Crystal & Space group & Case & Theory & Remark & Result \\
\hline
rutile TiO$_2$ with 1 Ti replaced by Y and 1 by P in a supercell of 8 formula units & - & stress-free P1 cell, most stable atomic arrangement found, axes from the ideal rutile unit cell (a ≤ b) & PBEsol on r²SCAN+rVV10 geometries & this method missed its lab check & optical dielectric constant ε$_{opt}$ (E ∥ a) 5.49; ion-clamped dielectric constant along b 5.76; optical-frequency dielectric constant for E ∥ c 6.41 \\
underdense amorphous InGaZnO$_4$ of density 5.24 g/cm³ & - & Ga atom (bonded to 4 O; 3.66 Å from the defect) at an O vacancy (charge 0; the missing O was bonded to 2 In and 2 Zn; nearest metals In at 1.5 Å, Zn at 2.3 Å, In at 2.3 Å, Zn at 3.3 Å and Ga at 3.4 Å) & HSE06 on r²SCAN geometries & such values missed their lab check; a learned potential made the glass & C_Q (e²qQ/h) of ⁷¹Ga 16.8 MHz \\
dissociation of adsorbed SiF$_2$N(CH$_3$)$_2$ into adsorbed SiFN(CH$_3$)$_2$ and adsorbed F on the Si-terminated (021) surface of C49-TiSi$_2$ (indexed with a < c < b) & - & - & RPBE//rev-vdW-DF2 & - & E$_{TS}$ − E$_{IS}$, with the adsorbed reactant as initial state 0.38 eV \\
monoclinic HfO2 & P21/c & interstitial N, net spin 1 μB at charge +2 and 0 μB at charge +1 & HSE06 + one-dimensional multiphonon theory & the host also self-traps holes; from an extrapolated curve; such values missed their lab check badly, and real capture can be far faster & direct multiphonon hole capture cross-section at 300 K, charge state +1 8.4e-17 cm²; direct multiphonon hole capture cross-section at 150 K, charge state +1 1.2e-17 cm²; direct multiphonon hole capture cross-section at 450 K, charge state +1 1.9e-16 cm²; direct multiphonon rate coefficient for hole capture at T = 300 K into the defect with initial charge q = +1 5.5e-10 cm³/s; E$_a$ of the hole-capture cross-section σ$_p$(T) around 300 K (initial charge state q = +1) 0.06 eV \\
4H-SiC & No. 186 & silicon-site cobalt (Co$_{\mathrm{Si}}$), 4H polytype, charge -2, spin 3/2, on the hexagonal site of Si, about C3v symmetry, nucleus: C with 4 Si at 1.87 to 1.91 Å, 4.78 Å from the atom with the most spin, mean of 3 alike & r²SCAN on HSE06 geometries & - & Voronoi spin population of the atom 0.005 electrons \\
zinc-blende-type GaN alloyed with Mg and Si at cation fractions of 16.7% and 16.7%, respectively & - & zero stress, one Ga$_{32}$Mg$_8$Si$_8$N$_{48}$ special quasirandom structure (SQS) & r²SCAN+rVV10 & - & mean Bader net atomic charge on gallium 1.65 e; mean Bader net atomic charge on silicon 3.14 e; mean Bader net atomic charge on magnesium 1.69 e; mean Bader net atomic charge on nitrogen -1.90 e \\
gas-phase reaction Sc(dmap)3 + H2O → Sc(OH)(dmap)2 + Hdmap & - & dmap: 1-dimethylamino-2-propoxo & ωB97M-V//PBE0-D3(BJ) & not checked against measurements & enthalpy change of the reaction at 298 K 14.6 kJ/mol; ΔG (298 K, 1 bar) -8 kJ/mol; ΔG (500 K, 1 bar) -24 kJ/mol; ΔG (700 K, 1 bar) -40 kJ/mol \\
aqueous cleavage of the Si-N bond of Si(NHSiH3)2F-NHSiH3 (a cluster model of silicon nitride) by water (helped by NH4⁺) & - & 1 M etchant, 3 more waters treated explicitly, associative channel & r²SCAN-D4/SMD//B3LYP-D4 & this method missed its lab check & free-energy difference at 25 °C (fifth intermediate, an adduct, minus separated reactants) 13.4 kJ/mol; fourth transition-state free energy with respect to infinitely separated reactants (silicon–nitrogen bond cleavage, 25 °C) 17.2 kJ/mol; ΔG of the product complex vs. separated reactants (25 °C) -22.0 kJ/mol \\
gaseous AlMe2(NH2) & - & name: amidodimethylaluminium & ωB97M-V//ωB97X-D3(BJ) & not checked against measurements & adiabatic ionisation potential (AIP) 8.97 eV \\
Σ5 (310) symmetric tilt grain boundary about the [001] axis in L12 Al$_3$Sc, with Cl substituting for Sc & - & number of solute atoms per unit GB area = 1.89 nm⁻² & r²SCAN + Landauer transport & this method missed its lab check on pure metals' clean boundaries; may not be converged & solute contribution to the specific grain boundary resistance 0.41 fΩ m²; areal resistance 2.20 fΩ m²; mean electron reflection probability 56.0 %; Landauer conductance per unit area 0.2543 ×10¹⁵ S/m² \\
the gas-phase dissociative ionization e⁻ + RhF2(OH) → RhF(OH)⁺ + F + 2 e⁻ & - & - & ωB97M-V//ωB97X-D3(BJ) & not checked against measurements & thermochemical threshold E$_{th}$(0 K) 12.75 eV \\
amorphous indium gallium zinc oxide with an atomic ratio of In:Ga:Zn = 2:2:1 & - & Ga atom (bonded to 5 O; 3.17 Å from the defect) at interstitial H (charge -1; as H on metal; nearest metals Ga at 1.6 Å, In at 1.9 Å, Ga at 2.7 Å, Zn at 3.1 Å and Ga at 3.2 Å) & r2SCAN meta-GGA & such values missed their lab check; a learned potential made the glass; usually not the lowest form at this charge & C_Q (e²qQ/h) of ⁷¹Ga 15.1 MHz; electric-field-gradient (EFG) asymmetry η 0.57 \\